Simulation summary

Q: What does PBE0-D3(BJ) on r2SCAN+rVV10 geometries give for one CO molecule in amorphous SiO2 (at one cell's bottleneck, in a ring of 7 Si and 7 O atoms, centred 2.09 Å from the nearest atom of the undisturbed glass, closest contact C to O 2.57 Å) (remark: not checked against measurements; a learned potential made the glass)?
A: The overall permeation barrier along the optimal minimum-energy path (MEP) through the glass, referenced to the isolated gas species is 0.78 eV and the percolation barrier for diffusion through the glass, measured from the deepest site is 1.08 eV.

Task: estimate the r2SCAN+rVV10 result for one CO2 molecule in p-OSG (SiCOH) with 2 CH3 per 3 Si (cell composition Si$_{27}$C$_{18}$O$_{45}$H$_{54}$) (at the migration bottleneck of one glass model, centred 2.39 Å from the nearest atom before gas insertion, tightest contact 2.54 Å from guest O to host H) (remark: not checked against measurements; the glass is a bond-switching model; the gas only turns or shifts at the saddle; a lower path may be missing; the top is approximate, as no saddle converged).
Answer: overall permeation barrier along the optimal minimum-energy path (MEP) through the glass, referenced to the isolated gas species -0.18 eV, percolation barrier for diffusion through the glass, measured from the deepest site 0.21 eV and zero-point energy correction to the permeation barrier 0.01 eV